DFT results

Crystal & Symmetry & System & Theory & Calculated smallest valence-to-conduction band gap at the same k-point [eV] \\
\hline
SrGeF6 & Fm-3m & (110) surface, 8.9 Å film & r²SCAN+SOC & 5.558 \\
KHS (potassium bisulfide) & R3m, rhombohedral & - & r2SCAN & 3.852 \\